Calculated properties

PBEsol on rescaled r²SCAN geometries run on MoSi2 (I4/mmm), cleavage through a sheet of Sb on Si sites in the (001) plane, C11b structure, 2.44 Sb per nm² or 1 per 4 primitive cells of the plane, neutral cell, cut between atomic planes 1.33 Å apart, with Si outermost on both sides (remark: not checked against measurements) finished: change in the work of rigid separation from the pure host value, per antimony atom = -2.00 eV, σ_max of the rigid traction–separation curve (estimated at the r²SCAN peak position) = 31.6 GPa, relative change in maximum cleavage stress with respect to the pristine crystal, estimated at the separation where the r²SCAN traction peaks = -11.8 %